Computed values

| crystal | space group | system | method | smallest eigenvalue of the hole effective mass tensor (HSE06, spin-orbit interaction neglected) [m0] | HSE06 hole effective mass along the heaviest direction without SOC [m0] | assured hole DOS mass mdh calculated with the HSE06 hybrid functional neglecting spin–orbit coupling [m0] | hole Fermi surface complexity factor (HSE06, no SOC) | assured hole complexity factor calculated with the HSE06 hybrid functional neglecting spin–orbit coupling | smallest direct gap between the top valence band and the next lower band near the valence band maximum (HSE06, no spin-orbit coupling) [eV] |
|---|---|---|---|---|---|---|---|---|---|
| monoclinic As1 Li1 Mg2 S4 Sc2 | C2/m | carriers: holes | DFT-HSE06 | 0.19 | 5.01 | 0.86 | 2.7 | 2.7 | 0.92 |